ωB97M-V/C-PCM//B3LYP-D4 run on Si-H bond cleavage in Si(OSiH3)3-H (cluster model of Si native oxide) by aqueous H2F3⁻, 3 additional explicit water molecules, 1 M etchant, associative mechanism (remark: this method missed its lab check) finished: free energy of the pre-reaction complex with respect to the isolated reactants at 25 °C = 39.6 kJ/mol, G(TS1) − ΣG(isolated reactants) at 25 °C (Si–F bond formation and 2 H transfers) = 67.7 kJ/mol, G(first intermediate, adduct) − G(separated reactants) at 25 °C = 47.7 kJ/mol, Gibbs free energy of TS2 (Si–F bond formation with H transfer) relative to the separated reactants at 25 °C = 86.1 kJ/mol, G_rel of intermediate 2 (adduct, 25 °C, reference: reactants at infinite separation) = 59.2 kJ/mol, Gibbs energy of the third transition state relative to the separated reactants (Si-H breaks and 3 H transfers, 25 °C) = 88.0 kJ/mol
DFT (r2SCAN) run on MoP in P-6m2, slip by 1/3[11-20] on (0001) (remark: not checked against measurements) finished: unstable stacking-fault energy, relaxed only along the normal = 2563 mJ/m², position of the unstable stacking fault as a fraction of the slip vector (normal relaxation only) = 0.5, ideal shear strength (atoms relaxed only normal to the slip plane) = 32.02 GPa
RPBE ΔSCF on r2SCAN+rVV10 geometries run on Ru(0001), with a quarter layer of O in hcp hollows (2×2), O atom (bonded to C, and to Ru of the surface) of intact adsorbed benzaldehyde, coverage 0.99 per nm² (remark: its lab check passed, but had no case like this; a bond of the surface opens) finished: O 1s XPS peak position on a Fermi-referenced binding-energy scale calibrated with one measured line = 530.37 eV
transition-state theory on optB88-vdW//r2SCAN+rVV10 run on hydroxylated m-ZrO2(-111) surface (4.5 bridging OH/nm²), reaction C6H6N* + H2 → aniline + H* at a full inhibitor layer of aniline (bound by aniline + OH* → C6H6N* + H2O; 2.3 per nm²), 1.33 nm² supercell, gas pressure 10 Pa (remark: r2SCAN+rVV10 missed its lab check on layers' densities and losses; with estimated vibrations) finished: log10(r_net / s⁻¹) per site at 150 °C, competing reactions neglected = -15.1, log10(r_net / s⁻¹) per site at 250 °C, competing reactions neglected = -10.7, log10(r_net / s⁻¹) per site at 350 °C, competing reactions neglected = -7.8, log10(r_net / s⁻¹) per site at 450 °C, competing reactions neglected = -5.7